Calculated properties

[r2SCAN] YCo4Si2 in P42/mnm: field gradient Vzz (Si) = -0.96 ×10²¹ V/m², field gradient's asymmetry (Si) = 0.32
[r2SCAN] Ag4InLa2Sn3 in #115 (remark: metallic, and in good metals electrons carry most of the heat): bulk over shear modulus = 2.65, longitudinal sound speed = 3.70 km/s, transverse sound speed = 1.85 km/s, mean sound speed = 2.08 km/s, Debye temperature = 213 K, minimum lattice thermal conductivity = 0.49 W/(m K)
[r2SCAN] Pd14GaSn in P4/mmm: permittivity at 633 nm (ε1) = -12, permittivity at 633 nm (ε2) = 19
[HSE06] BaF10Ti2 in #15: calculated band gap = 6.20 eV
[r²SCAN+U] Am2MnO7Sb in #74: site moments (Mn) = 3.70 μB
[r2SCAN] HoPt2Si in #62: colour CIELAB (L*) = 76, colour CIELAB (a*) = -1, colour CIELAB (b*) = 2, colour CIELAB (C*) = 3
[r²SCAN+rVV10] MgP2Sr2 in #36: mean Bader basin volume (Sr) = 20.5 Å³, mean Bader basin volume (Mg) = 6.9 Å³, mean Bader basin volume (P) = 42.7 Å³
[r2SCAN] Al2CoMnRh2Ti2 in #115: shear modulus = 78.4 GPa, Young's modulus = 200 GPa, Poisson ratio = 0.27, density = 7.06 g/cm³, hydrostatic bulk modulus = 146 GPa, universal anisotropy index = 1.4
[r2SCAN] Ca2Sr in #129: permittivity at 633 nm (ε1) = -8.3, permittivity at 633 nm (ε2) = 5.0
[r2SCAN] Al7Au3Lu in #167: mean Bader charge (Lu) = 1.70 e, mean Bader charge (Au) = -3.80 e, mean Bader charge (Al) = 1.38 e
[r²SCAN+U+rVV10] NaAgMoBr6 in P-31c: magnetisation = 0.093 T
[r²SCAN+rVV10] Br4CsHgIn in #12: quadrupole coupling size (In) = 76.2 MHz, highest NQR line (In) = 12.6 MHz
[r2SCAN] La5Co2Au in I4/mcm: electrons per atom (filled shells, Au 5d) = 9.6, band centre from the Fermi level (filled shells, Au 5d) = -4.77 eV
[r2SCAN] AuCaCu in #12: states at the Fermi level per eV per atom of its element (Ca 3d) = 0.30, states at the Fermi level per eV per atom of its element (Cu 3d) = 0.065, states at the Fermi level per eV per atom of its element (Au 5d) = 0.043
[r2SCAN] ErGe2Ir in #71: states at the Fermi level = 0.29 per eV per atom
[r²SCAN+rVV10] Br2HgIK in #11: volume = 35.6 Å³ per atom